Simulation summary

At the HSE06 ΔSCF level, a Si atom (bonded to 3 O at 1.61 to 1.64 Å and 1 Si at 2.38 Å; 1.1 Å from the defect's centre; 4.1 Å into the amorphous SiO2 from the interface) at an O vacancy (charge 0; 4.7 Å into the amorphous SiO2 from the interface) in a stack of Si(110) with an overlayer of SiO2 (remark: atoms' shifts narrowly missed their lab check; one small model of the interface; the frozen core made Si's shifts 12% too large in test molecules) shows a core-level Si 2p binding-energy shift (relative to the same atom without the defect) of -0.66 eV.